DFT results

## ordered W0.75Mo0.25O3 in Pmmm, (010) biaxial strain, ε∥ = +1.6%, ε⊥ = 0
DFT (PBEsol) results
computed VBM–CBM gap: 0.3 eV

## Ti2Ru2In in P4/mbm
PET-OMat-S (machine-learned potential) results
elastic stiffness c44: 22.73 GPa
Voigt-Reuss-Hill Poisson ratio ν_VRH: 0.395
vL (polycrystal): 4.806 km s⁻¹
S-wave velocity of the polycrystalline material: 2.001 km s⁻¹
Debye temperature derived from elastic moduli: 264.3 K

## Sc3FeN in Pm-3m
r2SCAN+SOC results
electronic DOS in a window of about ±0.2 eV centered on the Fermi energy: 0.682 states/eV per atom
max. atomic spin moment ms: 2.790 Bohr magnetons
largest absolute orbital contribution to an atom's magnetic moment: 0.055 Bohr magnetons

## Au7Ag2 in P-31m
MACE-MPA-0 (machine-learned potential) results
volume: 18 Å3/atom

## C15 UAl2
hybrid DFT (HSE06) results
total magnetic moment per atom: 1.1 μ_B/atom

## Cd5BeSSe5 in P3m1
PBE0 results
onset of the high-absorption region (α ≥ 10/μm): 3.581 eV
reflectivity at 589 nm: 17.68 %
real refractive index (589 nm): 2.451
k (589 nm): 0.000
real refractive index (193 nm): 2.561
k (193 nm): 1.474

## Rb3SbO4 in Imm2
DFT (PBEsol) results
average electron effective mass: 0.44 mₑ

## Rh5Ni2 in I4/mmm, at p = 4 GPa
DFT (PBEsol) results
volume: 12 Å3/atom

## C15H15N3O2 in P-1
HISS results
remark: doubtful
average electron effective mass: 4.38 mₑ

## CoPt2Ni3Si6 in P4mm, uniaxial strain ∥ [110]: -0.5%
DFT (PBEsol) results
computed VBM–CBM gap: 0.0 eV

## Sc2OsCu in P4/mmm
hybrid DFT (HSE06) results
volume: 17 Å3/atom

## NaLi2CrO4 in I-42m
TASK results
electronic DOS in a window of about ±0.2 eV centered on the Fermi energy: 0.396 states/eV per atom
spin polarisation in the vicinity of the Fermi level: 100 %
max. atomic spin moment ms: 1.091 Bohr magnetons

## ordered Cd0.5Zn0.5Se in Pmc21
DFT-LDA results
directionally averaged hole effective mass (harmonic mean): 0.170 mₑ

## Hf2TiCrN4 in Imma
PBEsol+DMFT results
largest long-lived d-shell local moment in the paramagnetic state: 1.565 Bohr magnetons
largest instantaneous d-shell magnetic moment: 2.253 Bohr magnetons
quasiparticle mass enhancement factor m*/mb: 3.033

## In2O3 in Cmc21, (001)-plane biaxial strain: +3%
hybrid DFT (HSE06) results
average electron effective mass: 0.29 mₑ
observed: unstrained In2O3 (Ia-3): electron mass 0.3 m_e (crystalline)

## La4Tl2O in I4/mmm
r2SCAN+D3(BJ)-ATM results
volume: 30 Å3/atom

## Zn3SSeTe in Imm2, -1.5% uniaxial strain along [010]
GLLB-SC results
computed minimum direct band gap: 1.847 eV

## La2Zr2O7 in C2/m, +3% biaxial strain in the (001) plane, other dimensions held
hybrid DFT (HSE06) results
mean nearest-neighbour distance: 2.081 Å
minimum first-shell coordination distance d_min of O: 1.989 Å
maximum first-shell bond length around oxygen: 2.055 Å

## La5Cd2Sn in I4/mcm, -2.4% biaxial strain in the (001) plane
hybrid DFT (HSE06) results
electronic DOS in a window of about ±0.4 eV centered on the Fermi energy: 1.034 states/eV per atom
elastic strain energy: 6.839 meV per atom
mean biaxial stress (tension positive): -1.256 GPa

## Zr2Ni4GaSb in P-3m1
DFT (PBEsol) results
incompressibility: 166 GPa

## Ni3AgSn2Sb in Cm, at p = 4 GPa
WC results
electronic DOS in a window of about ±0.2 eV centered on the Fermi energy: 0.461 states/eV per atom

## NaSrHgBi in F-43m, (001)-plane biaxial strain: -3%
PET-MAD-S 1.6 (machine-learned potential) results
volume: 30 Å3/atom

## alpha-GeSe in Pnma, +1.5% uniaxial strain along [010]
r2SCAN+rVV10 results
average electron effective mass: 0.25 mₑ

## CrGa2S4 in P-3m1
rVV10+SOC results
electronic DOS in a window of about ±0.2 eV centered on the Fermi energy: 0.573 states/eV per atom
max. atomic spin moment ms: 3.186 Bohr magnetons
largest absolute orbital contribution to an atom's magnetic moment: 0.020 Bohr magnetons

## FeSi in Pm-3m
r2SCAN+rVV10 results
remark: doubtful: the k-mesh, or the interpolation on it, may be too coarse
electronic DOS in a window of about ±0.2 eV centered on the Fermi energy: 0.280 states/eV per atom
mean carrier speed at the Fermi energy: 1.504 10⁵ m/s

## Y4CoNi3Sn2 in Cm, (010)-plane biaxial strain: -1.5%
PET-MAD-S 1.6 (machine-learned potential) results
volume: 20 Å3/atom

## ZrTi3Pd4In2Sb2 in C2
r2SCAN0 results
computed VBM–CBM gap: 1.4 eV

## NbPtAg3Pd in P1
LAK results
remark: doubtful: it includes the strain energy of another functional's geometry
total-energy difference E − E(ordered Pm): 2.179 meV per atom

## Ag5In2 in Cccm
DFT (r2SCAN) results
ΔHf: 0.0 eV atom⁻¹

## Ti4InC2O in P-6m2
OFR2 results
ΔHf: -1.4 eV atom⁻¹

## RhSnTe in P21/c
sX-LDA results
computed VBM–CBM gap: 0.2 eV

## W2MoSe6 in P-6m2, (0001)-plane biaxial strain: +0.75%
sX-LDA results
computed minimum direct band gap: 1.472 eV